Computed values

mBEEF gives Pd2Se3 (No. 166) (at 2 GPa) a density of states within about 0.2 eV of the Fermi level of 0.511 states/eV per atom.